formula & space group & functional & result \\
\hline
LiTaMoO6 & P21/c & r2SCAN meta-GGA & E_form -2.5 eV atom⁻¹ \\
PdPtTe3 & R-3m & rev-vdW-DF2 & E_form -0.4 eV atom⁻¹ \\
LaY & R-3m & DFT (PBEsol) & E_form 0.0 eV atom⁻¹ \\
MgIr6 & R-3 & r2SCAN meta-GGA & spectral bandwidth of optical hyperbolicity 0.00 eV; chroma 2; CIELAB lightness 89; a* 0.00; b* color value (+ yellow, − blue) 2; smallest principal plasma frequency ħω_p 3.89 eV \\